DFT results

gaseous Si(vinyl)4, name: tetravinylsilane
functional: CCSD(T)//ωB97X-D3(BJ)
remark: not checked against measurements
ionisation energy (vertical): 9.85 eV
adiabatic ionization potential with rearrangement of the cation: 7.78 eV

methylated a-SiO2 (SiOCH model) with 2.8 Si-CH3 and 1.4 OH per nm², tricarbonyl(trimethylenemethane)ruthenium adsorbed on a full inhibitor layer of butyltrihydroxysilane (bound by Si(nBu)(OH)3 → SiC4H11O3* + H*; 2.8 per nm²), less one molecule per cell,, 1.45 nm² supercell
functional: ωB97M-V//r2SCAN+rVV10
remark: not checked against measurements; one patch of a glass that a learned potential made; the slab may have a lower form
adsorption energy of the intact molecule, negative when bound: -0.85 eV

a-HfO2 with 6.7 F/nm², inhibitor layer of aniline (bound by aniline → aniline*), 1.19 nm² supercell
functional: rev-vdW-DF2//r2SCAN+rVV10
remark: r2SCAN+rVV10 missed its lab check on layers' densities and losses; one patch of a glass that a learned potential made; the slab has a lower form
ΔE per molecule added, θ = 0 → 0.8 nm⁻²: -1.36 eV
ΔE per molecule added, θ = 0.8 → 1.7 nm⁻²: -1.33 eV
ΔE per molecule added, θ = 1.7 → 2.5 nm⁻²: -1.30 eV
ΔE per molecule added, θ = 2.5 → 3.3 nm⁻²: -0.89 eV
ΔE per molecule added, θ = 3.3 → 4.2 nm⁻²: -0.40 eV

N in place of one Al atom 5.3 Å below the Al-terminated Al3Ta(110) surface, N relaxes off the site
functional: r2SCAN+rVV10 on rescaled rev-vdW-DF2 geometries
remark: the same calculation in rev-vdW-DF2 missed its lab check on pure metals
reaction energy of N-for-Al substitution by NH3 gas, with 3/2 H2(g) and solid Al as by-products: 2.68 eV

cubic CoSi2 (space group Fm-3m, cubic), off-center Hf on the Co site
functional: r²SCAN
defect relaxation volume (192-site supercell): 16.1 Å³
shortest defect–Si distance: 2.46 Å
off-center displacement of the Hf defect atom: 0.96 Å
Bader charge on the Hf point-defect atom: 1.23 e

atomic H adsorbed on Ir(111)
functional: rev-vdW-DF2
Bader net charge Q_ads: -0.06 e
change in work function due to adsorption of one adsorbate per 1.03 nm²: -0.02 eV
maximum harmonic vibrational wavenumber of the adsorbate: 2122 cm⁻¹

monoclinic (P21/c) ZrO2 with Y on 6.25% of the cation sites, Gd on 6.25% of the cation sites and compensating vacancies on 3.12% of the O sites, stress-free, one quasi-random Zr28Y2Gd2O62 cell
functional: LDA
average clamped static dielectric constant: 19.1
minimum principal static dielectric constant (clamped, constant strain): 16.4
middle eigenvalue of the static dielectric tensor at fixed strain: 19.6
ε_max^S (static, largest principal value): 21.3

Ru(0001), with a quarter layer of O in hcp hollows (2×2), O atom (in C5O5W; bonded to C, and to Ru of the surface; one of 2 alike) of reacted W(CO)6 (split into C5O5W (on Ru) and CO (on Ru)), coverage 0.99 per nm²
functional: r2SCAN on r2SCAN+rVV10 geometries
remark: other products may be lower
net Bader charge of the oxygen atom in the ground state: -1.12 e
final-state Bader charge of O, including the core-hole charge: -0.74 e
increase in the adsorbate's Bader electron population with the core hole (an overestimate of the charge transfer): 0.86